{"formula": "rock-salt TiN", "sg": "Fm-3m", "case": "compare: elements", "xc": "LDA", "LDA-calculated energy gap [eV]": 0.00, "expt.": "band gap = 0 eV (rock-salt (B1), a metal, no gap)"}
{"formula": "LaMoO4", "sg": "#15", "case": "compare: mixture", "xc": "LDA", "LDA-calculated energy gap [eV]": 0.00}
{"formula": "ScBC", "sg": "#63", "case": "compare: mixture", "xc": "LDA", "LDA-calculated energy gap [eV]": 0.00}